Computed values

r2SCAN meta-GGA gives Ag₄SnGe (silver tin germanide) in P1 an electronic DOS in a window of about ±0.4 eV centered on the Fermi energy of 0.314 states/eV per atom, a Γ-point frequency of the computational cell's topmost phonon branch of 137.2 cm⁻¹ and a ΔH_mix relative to Ag₂Sn (C2/m) and Ag₂Ge (C2/m) of -2.026 meV/atom.